Simulation summary

Crystal; System; Theory; Remark; Nuclear quadrupole coupling constant C_Q of ⁷¹Ga [MHz]; Asymmetry parameter of the nuclear quadrupole interaction
non-crystalline Ga-Zn oxide of metal composition Ga:Zn = 1:1; "Ga atom (with a share of the trapped electrons; neighbours O at 1.84, 1.97 and 2.02 Å; nearest metal Zn at 2.33 Å; 2.67 Å from the defect) at interstitial H (charge -1; as a hydroxyl; nearest metals Zn at 2.4 Å, Zn at 2.4 Å, Zn at 2.5 Å, Zn at 2.6 Å and Ga at 2.7 Å)"; r²SCAN; "such values missed their lab check; a learned potential made the glass; metals trap two of the electrons; includes a lasting rearrangement of the glass"; -32.0; 0.88